{"compound": "complex of an O vacancy with extra H and F near the SiO₂/InGaZnO₄ interface (both amorphous, model 2)", "system": "1.2 angstroms inside the InGaZnO₄ (amorphous) from interface 1", "method": "HISS", "remark": "one site in one model; the defect moves or rebonds away from this site; a nearby site is lower; a lower structure may be missing; not checked against measurements", "passivation reaction energy (negative if exothermic) exchanging atoms with H₂ molecules and F₂ molecules, Fermi level at mid-gap of amorphous InGaZnO₄ [eV]": -4.08, "passivation reaction energy (negative if exothermic) from HF (Fermi level at mid-gap of amorphous InGaZnO4) [eV]": -1.04}